Calculated properties

compound; case; method; remark; ¹⁷O NMR quadrupolar coupling parameter C_Q [MHz]
amorphous InGaZnO4 with a low mass density of 5.24 g cm⁻³; "O atom (bonded to 1 In and 2 Ga; to 1 In, 2 Ga and 1 Zn without the defect; 3.98 Å from the defect) at an O vacancy holding two H (charge 0; as two H on metals; the missing O was bonded to 2 In and 2 Zn; nearest metals In at 1.9 Å, In at 2.2 Å, Zn at 2.3 Å, Zn at 2.3 Å and Ga at 3.4 Å)"; HSE06 on r2SCAN geometries; "such values missed their lab check; a learned potential made the glass"; 4.47